DFT results

Cl<sub>4</sub>KTl (I4<sub>1</sub>/a, no. 88), (001) slab, 11.3 Å slab by PBEsol+D3(BJ) -> calculated smallest direct gap 2.553 eV
AuBi<sub>2</sub>K<sub>5</sub> (R-3m, no. 166), neutral potassium on the gold site, 32-atom supercell, elemental reference states by DFT (r2SCAN) -> defect formation energy 1.42 eV
CGe<sub>3</sub>Si<sub>4</sub> (I-42m, no. 121), (100) slab, 7.9 Å slab by PET-OMat-S (machine-learned potential) -> surface energy 1.25 J/m2
MoN<sub>2</sub>V (P-6m2, no. 187), (11-20) slab, 4.2 Å slab by r2SCAN+D3(BJ)-ATM -> density of states within about 0.2 eV of the Fermi level 0.707 states/eV per atom
NiRh<sub>2</sub> (P-3m1, no. 164), (10-10) slab, 9.1 Å slab by DFT-PBEsol -> net moment 0.28 μB/atom
Sr2TaNb4O9 (P4/mmm) by r2SCAN+D3(BJ) -> density of states within about 0.4 eV of the Fermi level 0.183 states/eV per atom
AlTiSiN (P63mc), (11-20) surface, 4.2 Å film by DFT-PBEsol (remark: doubtful: the cells may differ in a second way, such as a distortion that only some of them made, so their differences needn't come from the stated change) -> density of states within about 0.2 eV of the Fermi level 0.654 states/eV per atom
wolframite-type scandium tantalate (P2/c, no. 13) by DD-r2SCANH -> calculated widest gap near the Fermi level 6.626 eV, calculated gap between filled and empty levels 6.626 eV